Calculations on CrVO4-type PVO4 in Cmcm (-0.75% biaxial strain in the (001) plane) with r2SCAN yield a longest O bond length in the first coordination shell of 1.557 Å and a perpendicular strain ε_⊥ along the (001) normal of 0.686 %.
With PBEsol, we obtain for monoclinic Ba2CaB2O6 in C2/m ((001) plane strained biaxially by -1%) a longest O bond length in the first coordination shell of 1.391 Å and a perpendicular strain ε_⊥ along the (001) normal of 1.141 %.
With PBEsol, we obtain for ScTaO2 in Pnnm (+1% biaxial strain in the (100) plane) a longest O bond length in the first coordination shell of 2.252 Å and a perpendicular strain ε_⊥ along the (100) normal of -0.532 %.
Calculations on orthorhombic tungsten titanium oxide WTiO4 in Cmmm ((010) plane strained biaxially by +1%) with PBEsol yield a longest O bond length in the first coordination shell of 2.020 Å and a perpendicular strain ε_⊥ along the (010) normal of -0.421 %.
With r2SCAN, we obtain for monoclinic Hf2TiGeO8 in Cm ((001) plane strained biaxially by -0.5%) a longest O bond length in the first coordination shell of 2.296 Å and a perpendicular strain ε_⊥ along the (001) normal of 0.402 %.
Calculations on orthorhombic tin zinc oxide Sn3ZnO4 in Pmm2 ((001) plane strained biaxially by +1%) with PBE+D3(BJ) yield a longest O bond length in the first coordination shell of 2.258 Å and a perpendicular strain ε_⊥ along the (001) normal of -0.516 %.
With PBEsol, we obtain for LiLa2TaO6 in P21/c (-2% biaxial strain in the (001) plane) a longest O bond length in the first coordination shell of 2.462 Å and a perpendicular strain ε_⊥ along the (001) normal of 1.984 %.
Calculations on monoclinic ordered W0.5Mo0.5O3 in P21 ((001) plane strained biaxially by +2%) with PBEsol yield a longest O bond length in the first coordination shell of 2.105 Å and a perpendicular strain ε_⊥ along the (001) normal of -0.328 %.
With PBEsol, we obtain for monoclinic ordered Ga1.5Al0.5O3 in Cm ((010) plane strained biaxially by -1.5%) a longest O bond length in the first coordination shell of 2.062 Å and a perpendicular strain ε_⊥ along the (010) normal of 0.882 %.
With r2SCAN, we obtain for orthorhombic lanthanum niobium oxide La3NbO7 in Cmcm a longest O bond length in the first coordination shell of 2.436 Å.
Calculations on orthorhombic lanthanum vanadium oxide LaVO3 in Pnma ((001) plane strained biaxially by +0.5%) with PBE yield a longest O bond length in the first coordination shell of 2.028 Å and a perpendicular strain ε_⊥ along the (001) normal of -0.487 %.
Calculations on orthorhombic barium strontium titanium oxide Ba2SrTi3O9 in Cmmm ((001) plane strained biaxially by +1.5%) with PBEsol yield a longest O bond length in the first coordination shell of 2.029 Å and a perpendicular strain ε_⊥ along the (001) normal of -0.964 %.
Calculations on monoclinic cobalt zinc oxide CoZnO2 in Cm ((001) plane strained biaxially by -1%) with PBEsol yield a longest O bond length in the first coordination shell of 1.989 Å and a perpendicular strain ε_⊥ along the (001) normal of 1.618 %.
With PBEsol, we obtain for Ca2Mg2OF6 in Pmmn (-2% biaxial strain in the (001) plane) a longest O bond length in the first coordination shell of 2.211 Å and a perpendicular strain ε_⊥ along the (001) normal of 1.392 %.
Calculations on orthorhombic strontium palladium oxide Sr2PdO3 in Immm (+1% [001] uniaxial strain) with r2SCAN yield a longest O bond length in the first coordination shell of 2.064 Å and an avg. transverse strain ε_T of -0.233 %.
With r2SCAN, we obtain for monoclinic tantalum vanadium oxide Ta3VO10 in Pm ((001) plane strained biaxially by +3%) a longest O bond length in the first coordination shell of 2.195 Å and a perpendicular strain ε_⊥ along the (001) normal of -2.358 %.
Calculations on orthorhombic Si2As2O in Cmc21 with PBEsol yield a longest O bond length in the first coordination shell of 1.674 Å.
With PBEsol, we obtain for monoclinic hafnium niobium titanium oxide HfNbTi2O8 in Cm ((001) plane strained biaxially by -0.75%) a longest O bond length in the first coordination shell of 2.312 Å and a perpendicular strain ε_⊥ along the (001) normal of 0.561 %.
With PBEsol, we obtain for monoclinic scandium indium gallium oxide ScInGa2O6 in Cm ((001) plane strained biaxially by +2%) a longest O bond length in the first coordination shell of 2.235 Å and a perpendicular strain ε_⊥ along the (001) normal of -1.663 %.
Calculations on monoclinic Si2CO6 in C2 ((001) plane strained biaxially by -1.5%) with LDA yield a longest O bond length in the first coordination shell of 1.609 Å and a perpendicular strain ε_⊥ along the (001) normal of 0.892 %.
Calculations on alpha-CdSO4 in Pmn21 with PBE yield a longest O bond length in the first coordination shell of 1.508 Å.
With PBEsol, we obtain for monoclinic TiSiO4 in P2 ((001) plane strained biaxially by -1.5%) a longest O bond length in the first coordination shell of 1.812 Å.
With PBEsol, we obtain for monoclinic La2TaAsO8 in Cm ((001) plane strained biaxially by -2%) a longest O bond length in the first coordination shell of 1.984 Å and a perpendicular strain ε_⊥ along the (001) normal of 2.807 %.
Calculations on CdZnGeO4 in Imma (+1.5% biaxial strain in the (010) plane) with PBEsol yield a longest O bond length in the first coordination shell of 2.235 Å and a perpendicular strain ε_⊥ along the (010) normal of -1.577 %.